Simulation summary

Formula  Space group  Theory  Result
GaSiP  R3m, no. 160  HSE  computed Eg^dir 2.088 eV
NaGaSSe  I2_12_12_1, no. 24  HSE  cell volume per atom 25 A^3/atom